compound & symmetry & method & remark & result \\
\hline
Na$_2$MnSO$_4$F$_2$ & P$\bar{1}$ & r²SCAN & - & maximum on-site magnetic moment 4.17 μB; μ$_{0M}$ 0.00 T; energy of the lowest non-ferromagnetic order relative to the ferromagnetic state -9.8 meV per magnetic atom \\
SnIrGd & P$\bar{6}$2m & r²SCAN & - & maximum on-site magnetic moment 7.10 μB; μ$_{0M}$ 1.32 T; magnitude of the spin polarization at the Fermi level 1 %; energy of the lowest non-ferromagnetic order relative to the ferromagnetic state 4 meV per magnetic atom \\
Ba3VO3(BO3) & P-3 & r2SCAN+U & - & maximum on-site magnetic moment 1.31 μB; μ$_{0M}$ 0.00 T; energy of the lowest non-ferromagnetic order relative to the ferromagnetic state -163 meV per magnetic atom \\
MoBaCsF$_6$ & F$\bar{4}$3m & r2SCAN+U & - & maximum on-site magnetic moment 1.76 μB; μ$_{0M}$ 0.18 T; energy of the lowest non-ferromagnetic order relative to the ferromagnetic state 0.0 meV per magnetic atom \\
MnBe$_2$La$_2$O$_7$ & P2$_1$2$_1$2 & r2SCAN+U & the magnetic order is undecided & maximum on-site magnetic moment 2.41 μB; μ$_{0M}$ 0.24 T; energy of the lowest non-ferromagnetic order relative to the ferromagnetic state 0.0 meV per magnetic atom \\
CoNbGe & Pnma & r²SCAN & the magnetic order is undecided & maximum on-site magnetic moment 0.55 μB; μ$_{0M}$ 0.00 T; magnitude of the spin polarization at the Fermi level 0.0 %; energy of the lowest non-ferromagnetic order relative to the ferromagnetic state -2 meV per magnetic atom \\
Cr$_2$Sc$_2$Ba$_3$As$_2$O$_5$ & I4/mmm & r²SCAN & - & maximum on-site magnetic moment 3.19 μB; μ$_{0M}$ 0.00 T; magnitude of the spin polarization at the Fermi level 0.0 %; energy of the lowest non-ferromagnetic order relative to the ferromagnetic state -82 meV per magnetic atom \\
TlMnP & P4/nmm & r2SCAN+rVV10 & - & maximum on-site magnetic moment 3.58 μB; μ$_{0M}$ 0.00 T; magnitude of the spin polarization at the Fermi level 0.0 %; energy of the lowest non-ferromagnetic order relative to the ferromagnetic state -310 meV per magnetic atom \\
Fe$_3$W$_2$Si & P6$_3$/mmc & r²SCAN & - & maximum on-site magnetic moment 2.45 μB; μ$_{0M}$ 1.13 T; magnitude of the spin polarization at the Fermi level 11 %; energy of the lowest non-ferromagnetic order relative to the ferromagnetic state 16 meV per magnetic atom \\
MnTlTe$_2$ & I$\bar{4}$m2 & r²SCAN & - & maximum on-site magnetic moment 4.14 μB; μ$_{0M}$ 0.36 T; magnitude of the spin polarization at the Fermi level 100 %; energy of the lowest non-ferromagnetic order relative to the ferromagnetic state 27 meV per magnetic atom \\
FeGeVO$_5$ & C2/c & r2SCAN+U & - & maximum on-site magnetic moment 3.98 μB; μ$_{0M}$ 0.37 T; energy of the lowest non-ferromagnetic order relative to the ferromagnetic state -92 meV per magnetic atom \\
La3UGe8 & P-4m2 & GGA-PBE & - & maximum on-site magnetic moment 2.46 μB; μ$_{0M}$ 0.12 T; magnitude of the spin polarization at the Fermi level 43 %; energy of the lowest non-ferromagnetic order relative to the ferromagnetic state 7 meV per magnetic atom \\
MoUC$_2$ & Pnma & r²SCAN & the magnetic order is undecided & maximum on-site magnetic moment 0.90 μB; μ$_{0M}$ 0.00 T; magnitude of the spin polarization at the Fermi level 0.0 %; energy of the lowest non-ferromagnetic order relative to the ferromagnetic state -3 meV per magnetic atom \\
BaLa2Ti2O7 & I4/mmm & r²SCAN & the magnetic order is undecided & maximum on-site magnetic moment 0.49 μB; μ$_{0M}$ 0.00 T; magnitude of the spin polarization at the Fermi level 0.0 %; energy of the lowest non-ferromagnetic order relative to the ferromagnetic state -1 meV per magnetic atom \\
UNpTi & P-6m2 & r²SCAN & - & maximum on-site magnetic moment 2.04 μB; μ$_{0M}$ 0.00 T; magnitude of the spin polarization at the Fermi level 0.0 % \\
Co$_4$Fe$_3$S & Im$\bar{3}$m & GGA-PBE & - & maximum on-site magnetic moment 2.83 μB; μ$_{0M}$ 1.89 T; magnitude of the spin polarization at the Fermi level 51 %; energy of the lowest non-ferromagnetic order relative to the ferromagnetic state 120 meV per magnetic atom \\